Formula, System, Method, Remark, Result
dissociation of adsorbed (CH₃)₃CNH₂ into adsorbed CH₃C(CH₂)(CH₃)NH₂ and H on the Ru(0001) surface precovered with 1.9 MeCp ligands per nm², 1.59 nm² surface supercell, harmonic transition-state theory on rev-vdW-DF2, "this method missed its lab check on clean surfaces' barriers; may be too fast, as any rise to the separated fragments isn't counted", "log10(k1/s⁻¹), forward step, T = 200 °C 6.1; log10(k1/s⁻¹), forward step, T = 300 °C 7.2; log10(k1/s⁻¹), forward step, T = 400 °C 8.0"
"O atom transfer from adsorbed MoO₂ to the Si-terminated Mo₅Si₃(110) surface, leaving MoO*", -, harmonic transition-state theory on r2SCAN+rVV10//rev-vdW-DF2, the same calculation in rev-vdW-DF2 missed its lab check on barriers; the saddle has no imaginary mode on a rigid slab, "log10(k1/s⁻¹), forward step, T = 200 °C 8.7; log10(k1/s⁻¹), forward step, T = 300 °C 9.4; log10(k1/s⁻¹), forward step, T = 400 °C 9.9; base-10 logarithm of the per-site reverse rate constant in s⁻¹ at 300 °C and unit coverages 7.6"
CH₃NH₂* dissociation to CH₃* + NH₂* on Ni₂Al₃(10-11)-Al, -, harmonic transition-state theory on optB88-vdW//rev-vdW-DF2, the same calculation in rev-vdW-DF2 missed its lab check on barriers, "log10(k1/s⁻¹), forward step, T = 200 °C -1.5; log10(k1/s⁻¹), forward step, T = 300 °C 1.3; log10(k1/s⁻¹), forward step, T = 400 °C 3.2; base-10 logarithm of the per-site reverse rate constant in s⁻¹ at 300 °C and unit coverages -14.3; log10 of the reactive sticking coefficient at 300 °C -4.3"
dissociation of adsorbed HCOOH into adsorbed HCO and OH on Mo(321) with 2.4 cyclopentadienyl (Cp) per nm² already adsorbed, 1.67 nm² surface supercell, harmonic transition-state theory on rev-vdW-DF2, this method missed its lab check on clean surfaces' barriers; the layer has a lower arrangement that the search missed, "log10(k1/s⁻¹), forward step, T = 200 °C 12.0; log10(k1/s⁻¹), forward step, T = 300 °C 12.2; log10(k1/s⁻¹), forward step, T = 400 °C 12.4"